Relaxed structures from a DFT study of these cases:
- the reaction Sn* + NH3(g) → Sn(NH3)* at a top Sn atom (originally bonded to 5 O and 1 F) on fluorinated rutile SnO2(110), with 9.3 F per nm²
- the reaction Sn(NH3)* + 4 F* → Sn vacancy + SnF4(NH3)(g) at a top Sn atom (originally bonded to 5 O and 1 F) on fluorinated rutile SnO2(110), with 9.3 F per nm²
- the reaction Sn* + 4 F* → Sn vacancy + SnF4(g) at a top Sn atom (originally bonded to 5 O and 1 F) on fluorinated rutile SnO2(110), with 9.3 F per nm²
- the reaction Sn* + 4 F* + NH3(g) → Sn vacancy + SnF4(NH3)(g) at a top Sn atom (originally bonded to 5 O and 1 F) on fluorinated rutile SnO2(110), with 9.3 F per nm²
- a top Sn atom (originally bonded to 5 O and 1 F) carrying 1 NH3 on fluorinated rutile SnO2(110), with 9.3 F per nm²

They can include metastable forms and reference structures, such as a clean host or a free molecule. Learned potentials proposed many of the starting structures, and made any amorphous part.

A slab (F24H3NO84Sn48), relaxed in r2SCAN+rVV10 with the first 78 atoms held:
160
Lattice="11.7086 0 0 4.0184 10.9974 0 0 0 35" pbc="T T F"
F 2.622 1.834 6.001
F 5.241 3.667 6.001
F 7.865 5.499 6.001
F 10.487 7.33 6.001
F 13.108 9.16 6
F 4.019 10.996 6
F 7.162 0.92 6.77
F 9.783 2.751 6.77
F 12.404 4.586 6.769
F 3.317 6.419 6.77
F 5.939 8.251 6.77
F 8.559 10.085 6.769
Sn 11.705 0.003 7.896
Sn 2.618 1.837 7.897
Sn 5.239 3.67 7.898
Sn 7.86 5.502 7.898
Sn 10.481 7.336 7.897
Sn 13.102 9.168 7.897
O 9.626 0.187 8.003
O 4.697 1.655 8.011
O 12.247 2.02 8.004
O 7.318 3.487 8.01
O 3.159 3.853 8.006
O 9.939 5.321 8.011
O 5.781 5.686 8.006
O 12.56 7.154 8.012
O 8.402 7.519 8.005
O 3.473 8.987 8.01
O 11.023 9.352 8.005
O 6.094 10.82 8.011
Sn 5.851 0.004 8.1
Sn 8.472 1.837 8.101
Sn 11.093 3.67 8.098
Sn 13.714 5.503 8.1
Sn 4.627 7.336 8.1
Sn 7.248 9.169 8.099
O 7.161 0.921 9.353
O 9.782 2.755 9.352
O 12.402 4.587 9.352
O 3.316 6.42 9.352
O 5.937 8.254 9.352
O 8.558 10.087 9.352
O 11.704 0.006 9.982
O 2.617 1.838 9.983
O 5.239 3.671 9.983
O 7.86 5.503 9.983
O 10.481 7.336 9.983
O 13.102 9.17 9.983
Sn 1.308 0.92 11.277
Sn 3.929 2.753 11.277
Sn 6.55 4.586 11.278
Sn 9.171 6.419 11.278
Sn 11.792 8.252 11.277
Sn 14.413 10.085 11.277
O 9.217 0.772 11.363
Sn 7.162 0.921 11.416
O 5.106 1.071 11.364
O 11.839 2.604 11.364
Sn 9.783 2.753 11.415
O 7.727 2.903 11.363
O 2.751 4.437 11.364
Sn 12.404 4.586 11.414
O 10.348 4.736 11.364
O 5.373 6.27 11.362
Sn 3.317 6.42 11.415
O 12.969 6.569 11.362
O 7.994 8.103 11.363
Sn 5.938 8.252 11.415
O 3.882 8.402 11.363
O 10.614 9.936 11.362
Sn 8.559 10.085 11.415
O 6.503 10.235 11.362
O 11.706 0.004 12.594
O 2.618 1.837 12.595
O 5.239 3.671 12.595
O 7.86 5.504 12.595
O 10.482 7.336 12.595
O 13.102 9.169 12.594
O 7.161 0.921 13.441
O 9.792 2.762 13.448
O 8.555 10.083 13.443
O 12.399 4.59 13.456
O 3.317 6.426 13.456
O 5.93 8.246 13.451
Sn 0 0.003 14.618
Sn 7.863 5.501 14.615
Sn 10.478 7.338 14.628
Sn 13.103 9.172 14.625
O 9.653 0.157 14.666
O 4.678 1.679 14.663
Sn 8.476 1.841 14.735
Sn 2.631 1.85 14.682
O 12.276 1.989 14.719
O 7.282 3.52 14.708
Sn 5.221 3.661 14.677
O 3.176 3.827 14.66
O 9.921 5.354 14.679
O 5.802 5.645 14.728
O 12.533 7.191 14.692
O 8.423 7.483 14.664
O 3.448 9.019 14.683
O 11.047 9.318 14.674
O 6.076 10.865 14.709
Sn 5.847 0.001 14.751
Sn 11.099 3.674 14.781
Sn 13.711 5.506 14.767
Sn 4.623 7.334 14.785
Sn 7.245 9.167 14.75
O 7.197 0.891 16.019
O 9.757 2.762 16.048
O 8.58 10.042 16.037
O 12.409 4.594 16.077
O 3.298 6.418 16.07
O 5.931 8.291 16.051
O 11.67 0.003 16.672
O 7.9 5.53 16.664
O 10.476 7.344 16.695
O 13.096 9.179 16.691
O 2.667 1.896 16.773
O 5.163 3.631 16.765
Sn 6.532 4.644 17.831
Sn 1.274 0.947 17.871
O 5.11 1.06 17.864
O 5.397 6.324 17.932
Sn 11.806 8.236 17.932
Sn 14.399 10.091 17.945
O 11.771 2.589 17.994
O 7.67 2.942 18.011
Sn 9.17 6.442 17.961
O 3.838 8.453 18.042
O 6.487 10.294 18.039
O 9.207 0.741 18.089
Sn 7.144 0.925 18.064
Sn 9.741 2.79 18.126
O 10.31 4.785 18.069
O 12.953 6.592 18.061
O 8.016 8.091 18.057
Sn 5.92 8.299 18.138
O 10.67 9.901 18.071
Sn 8.558 10.09 18.108
O 2.78 4.397 18.155
Sn 12.412 4.567 18.165
Sn 3.334 6.409 18.157
Sn 3.951 2.723 18.299
F 11.676 0.021 19.245
F 7.848 5.521 19.233
F 2.237 1.875 19.324
F 5.371 4.076 19.314
F 10.491 7.357 19.287
F 13.082 9.185 19.293
F 9.551 2.681 20.045
F 5.95 8.286 20.04
F 8.733 10.149 20.018
F 4.436 2.114 20.113
F 12.304 4.571 20.064
F 3.346 6.495 20.056
N 6.992 1.09 20.222
H 6.083 1.553 20.409
H 7.772 1.643 20.583
H 6.96 0.18 20.676

A slab (F24H3NO84Sn48), relaxed in r2SCAN+rVV10 with the first 78 atoms held:
160
Lattice="11.7086 0 0 4.0184 10.9974 0 0 0 35" pbc="T T F"
F 2.622 1.834 6.001
F 5.241 3.667 6.001
F 7.865 5.499 6.001
F 10.487 7.33 6.001
F 13.108 9.16 6
F 4.019 10.996 6
F 7.162 0.92 6.77
F 9.783 2.751 6.77
F 12.404 4.586 6.769
F 3.317 6.419 6.77
F 5.939 8.251 6.77
F 8.559 10.085 6.769
Sn 11.705 0.003 7.896
Sn 2.618 1.837 7.897
Sn 5.239 3.67 7.898
Sn 7.86 5.502 7.898
Sn 10.481 7.336 7.897
Sn 13.102 9.168 7.897
O 9.626 0.187 8.003
O 4.697 1.655 8.011
O 12.247 2.02 8.004
O 7.318 3.487 8.01
O 3.159 3.853 8.006
O 9.939 5.321 8.011
O 5.781 5.686 8.006
O 12.56 7.154 8.012
O 8.402 7.519 8.005
O 3.473 8.987 8.01
O 11.023 9.352 8.005
O 6.094 10.82 8.011
Sn 5.851 0.004 8.1
Sn 8.472 1.837 8.101
Sn 11.093 3.67 8.098
Sn 13.714 5.503 8.1
Sn 4.627 7.336 8.1
Sn 7.248 9.169 8.099
O 7.161 0.921 9.353
O 9.782 2.755 9.352
O 12.402 4.587 9.352
O 3.316 6.42 9.352
O 5.937 8.254 9.352
O 8.558 10.087 9.352
O 11.704 0.006 9.982
O 2.617 1.838 9.983
O 5.239 3.671 9.983
O 7.86 5.503 9.983
O 10.481 7.336 9.983
O 13.102 9.17 9.983
Sn 1.308 0.92 11.277
Sn 3.929 2.753 11.277
Sn 6.55 4.586 11.278
Sn 9.171 6.419 11.278
Sn 11.792 8.252 11.277
Sn 14.413 10.085 11.277
O 9.217 0.772 11.363
Sn 7.162 0.921 11.416
O 5.106 1.071 11.364
O 11.839 2.604 11.364
Sn 9.783 2.753 11.415
O 7.727 2.903 11.363
O 2.751 4.437 11.364
Sn 12.404 4.586 11.414
O 10.348 4.736 11.364
O 5.373 6.27 11.362
Sn 3.317 6.42 11.415
O 12.969 6.569 11.362
O 7.994 8.103 11.363
Sn 5.938 8.252 11.415
O 3.882 8.402 11.363
O 10.614 9.936 11.362
Sn 8.559 10.085 11.415
O 6.503 10.235 11.362
O 11.706 0.004 12.594
O 2.618 1.837 12.595
O 5.239 3.671 12.595
O 7.86 5.504 12.595
O 10.482 7.336 12.595
O 13.102 9.169 12.594
O 7.162 0.92 13.441
O 9.792 2.762 13.448
O 8.556 10.082 13.443
O 12.399 4.589 13.456
O 3.318 6.426 13.456
O 5.93 8.245 13.451
Sn 0 0.003 14.617
Sn 7.863 5.501 14.614
Sn 10.478 7.338 14.628
Sn 13.103 9.172 14.626
O 9.653 0.156 14.666
O 4.679 1.678 14.662
Sn 2.631 1.85 14.682
Sn 8.476 1.841 14.736
O 12.277 1.989 14.72
O 7.283 3.52 14.708
Sn 5.221 3.66 14.677
O 3.176 3.827 14.66
O 9.921 5.354 14.678
O 5.802 5.645 14.728
O 12.534 7.19 14.691
O 8.424 7.483 14.664
O 3.448 9.019 14.682
O 11.048 9.318 14.674
O 6.077 10.865 14.709
Sn 5.847 0.001 14.751
Sn 11.099 3.674 14.782
Sn 13.712 5.506 14.767
Sn 4.623 7.334 14.785
Sn 7.245 9.167 14.75
O 7.196 0.891 16.02
O 9.756 2.763 16.049
O 8.58 10.042 16.036
O 12.408 4.595 16.077
O 3.298 6.419 16.07
O 5.931 8.292 16.051
O 11.669 0.002 16.672
O 7.901 5.529 16.663
O 10.477 7.343 16.696
O 13.097 9.178 16.691
O 2.669 1.896 16.771
O 5.164 3.63 16.765
Sn 6.534 4.643 17.83
Sn 1.275 0.947 17.868
O 5.11 1.059 17.868
O 5.398 6.323 17.929
Sn 11.806 8.236 17.933
Sn 14.399 10.09 17.945
O 11.772 2.588 17.991
O 7.671 2.941 18.013
Sn 9.171 6.441 17.961
O 3.839 8.452 18.043
O 6.488 10.293 18.038
O 9.207 0.74 18.09
Sn 7.144 0.925 18.066
Sn 9.742 2.788 18.127
O 10.31 4.784 18.072
O 12.953 6.591 18.065
O 8.016 8.091 18.055
Sn 5.921 8.297 18.137
O 10.67 9.901 18.071
Sn 8.558 10.089 18.108
O 2.78 4.397 18.152
Sn 12.413 4.565 18.164
Sn 3.335 6.408 18.157
Sn 3.951 2.724 18.298
F 11.682 0.019 19.243
F 7.847 5.521 19.233
F 2.236 1.874 19.322
F 5.373 4.076 19.313
F 10.49 7.357 19.288
F 13.082 9.186 19.294
F 9.556 2.674 20.046
F 5.953 8.283 20.039
F 8.734 10.148 20.019
F 4.431 2.122 20.115
F 12.309 4.564 20.064
F 3.353 6.491 20.055
N 6.975 1.086 20.222
H 6.087 1.592 20.401
H 7.775 1.595 20.603
H 6.878 0.175 20.666

A slab (F24H3NO84Sn48), relaxed in r2SCAN+rVV10 with the first 78 atoms held:
160
Lattice="11.7086 0 0 4.0184 10.9974 0 0 0 35" pbc="T T F"
F 2.622 1.834 6.001
F 5.241 3.667 6.001
F 7.865 5.499 6.001
F 10.487 7.33 6.001
F 13.108 9.16 6
F 4.019 10.996 6
F 7.162 0.92 6.77
F 9.783 2.751 6.77
F 12.404 4.586 6.769
F 3.317 6.419 6.77
F 5.939 8.251 6.77
F 8.559 10.085 6.769
Sn 11.705 0.003 7.896
Sn 2.618 1.837 7.897
Sn 5.239 3.67 7.898
Sn 7.86 5.502 7.898
Sn 10.481 7.336 7.897
Sn 13.102 9.168 7.897
O 9.626 0.187 8.003
O 4.697 1.655 8.011
O 12.247 2.02 8.004
O 7.318 3.487 8.01
O 3.159 3.853 8.006
O 9.939 5.321 8.011
O 5.781 5.686 8.006
O 12.56 7.154 8.012
O 8.402 7.519 8.005
O 3.473 8.987 8.01
O 11.023 9.352 8.005
O 6.094 10.82 8.011
Sn 5.851 0.004 8.1
Sn 8.472 1.837 8.101
Sn 11.093 3.67 8.098
Sn 13.714 5.503 8.1
Sn 4.627 7.336 8.1
Sn 7.248 9.169 8.099
O 7.161 0.921 9.353
O 9.782 2.755 9.352
O 12.402 4.587 9.352
O 3.316 6.42 9.352
O 5.937 8.254 9.352
O 8.558 10.087 9.352
O 11.704 0.006 9.982
O 2.617 1.838 9.983
O 5.239 3.671 9.983
O 7.86 5.503 9.983
O 10.481 7.336 9.983
O 13.102 9.17 9.983
Sn 1.308 0.92 11.277
Sn 3.929 2.753 11.277
Sn 6.55 4.586 11.278
Sn 9.171 6.419 11.278
Sn 11.792 8.252 11.277
Sn 14.413 10.085 11.277
O 9.217 0.772 11.363
Sn 7.162 0.921 11.416
O 5.106 1.071 11.364
O 11.839 2.604 11.364
Sn 9.783 2.753 11.415
O 7.727 2.903 11.363
O 2.751 4.437 11.364
Sn 12.404 4.586 11.414
O 10.348 4.736 11.364
O 5.373 6.27 11.362
Sn 3.317 6.42 11.415
O 12.969 6.569 11.362
O 7.994 8.103 11.363
Sn 5.938 8.252 11.415
O 3.882 8.402 11.363
O 10.614 9.936 11.362
Sn 8.559 10.085 11.415
O 6.503 10.235 11.362
O 11.706 0.004 12.594
O 2.618 1.837 12.595
O 5.239 3.671 12.595
O 7.86 5.504 12.595
O 10.482 7.336 12.595
O 13.102 9.169 12.594
O 7.163 0.927 13.446
O 9.778 2.762 13.445
O 12.405 4.595 13.448
O 3.313 6.424 13.45
O 5.938 8.258 13.453
O 8.546 10.083 13.451
Sn 11.702 0.011 14.615
Sn 7.856 5.511 14.617
Sn 10.48 7.335 14.628
Sn 13.103 9.169 14.624
O 9.643 0.156 14.665
O 4.679 1.682 14.671
Sn 2.631 1.849 14.68
O 12.283 1.989 14.698
O 7.285 3.523 14.729
Sn 5.221 3.663 14.683
O 3.177 3.829 14.666
O 9.912 5.354 14.676
O 5.798 5.641 14.712
O 12.534 7.191 14.686
O 8.427 7.493 14.668
O 3.45 9.026 14.679
O 11.046 9.317 14.673
O 6.073 10.861 14.73
Sn 9.865 10.995 14.74
Sn 8.473 1.843 14.757
Sn 11.099 3.675 14.752
Sn 13.713 5.507 14.776
Sn 4.624 7.337 14.761
Sn 7.246 9.17 14.782
O 7.161 0.896 16.034
O 9.819 2.72 16.036
O 12.376 4.606 16.052
O 3.306 6.448 16.051
O 5.949 8.221 16.055
O 8.585 10.083 16.066
O 11.658 0.006 16.667
O 7.887 5.55 16.667
O 10.469 7.36 16.694
O 13.086 9.187 16.689
O 2.673 1.885 16.771
O 5.167 3.628 16.787
Sn 6.581 4.59 17.848
Sn 1.3 0.889 17.861
O 7.778 2.915 17.882
O 2.729 4.455 17.937
Sn 11.784 8.268 17.936
Sn 14.409 10.066 17.942
O 11.852 2.569 18.048
O 10.318 4.762 18.044
O 5.391 6.231 18.035
Sn 9.186 6.429 17.959
O 12.927 6.628 18.034
O 3.859 8.431 18.022
O 6.48 10.205 17.953
O 9.218 0.711 18.096
Sn 7.148 0.962 18.077
O 5.084 1.12 18.132
Sn 9.811 2.74 18.113
Sn 12.402 4.6 18.137
Sn 3.306 6.42 18.137
O 8.038 8.079 18.082
Sn 5.942 8.222 18.142
O 10.649 9.941 18.101
Sn 8.535 10.104 18.146
Sn 3.887 2.794 18.287
F 7.89 5.495 19.24
F 15.707 10.979 19.241
F 2.464 1.459 19.324
F 10.492 7.356 19.289
F 13.085 9.181 19.295
F 5.795 3.627 19.355
F 9.581 2.653 20.028
F 12.325 4.609 20.036
F 3.286 6.492 20.035
F 5.955 8.287 20.043
F 3.663 3.272 20.136
F 8.706 10.151 20.064
N 7.084 1.117 20.256
H 6.568 1.968 20.486
H 8.021 1.209 20.65
H 6.577 0.324 20.652
